Computed values

crystal, symmetry, case, theory, result
cubic Pa₄Ge₃(110) slab, I-43d, -, PBEsol, γ_surf 1.62 J/m2
orthorhombic Ag₁₅Ba₁₆Sb₁₅PH, Amm2, -, HSEsol, calculated band gap 0.45 eV
Nb6CoGa3, Amm2, -, r2SCAN, average formation energy E_f for a vacancy set 2.35 eV
trigonal SrGe₄O₉, P321, -, HSE06, net spin moment 0.00 μB/atom
rhombohedral Ag₃₂PoS₈O₃₂Te₇, R3, -, r²SCANh, net spin moment 0.00 μB/atom
triclinic Mo₆MgSrS₈, P1, -, r²SCAN+rVV10, net spin moment 0.00 μB/atom
triclinic Sn₁₅AcBa₁₆O₄₇F, P1, -, B3LYP, calculated band gap 2.78 eV
Mg11Al6Ti6O32, C2/m, -, HSE06, net spin moment 0.00 μB/atom
triclinic Al₂CuLiGe₄N₈, P1, -, HSE06, calculated direct gap Eg^dir 2.77 eV; calculated fundamental gap including spin–orbit effects 2.72 eV
orthorhombic Pd₃As, Pnma, -, HSE06, calculated band gap 0.00 eV
monoclinic ZrO₃H₂, P2₁/c, -, r²SCAN+rVV10, self-trapping energy EST of a hole 1.06 eV; STH level depth 2.68 eV; depth of the self-trapped hole level on O 2.68 eV
monoclinic VSbO₅, P2/c, -, HSE06, calculated direct gap Eg^dir 2.90 eV; calculated fundamental gap including spin–orbit effects 2.81 eV
ScCoGa, Pnma, -, r2SCAN, shear modulus of elasticity 42 GPa; Young's modulus of elasticity 111 GPa
orthorhombic RuSbAs, Pmn2₁, -, r²SCAN+rVV10, net spin moment 0.00 μB/atom
triclinic Zr₁₁Lu₁₂PO₄₁N(01-1) slab, P1, -, r2SCAN, γ_surf 1.15 J/m2
monoclinic Ac₂La₆O₁₀NF, P2/m, no spin, r2SCAN, formation energy -3.50 eV/atom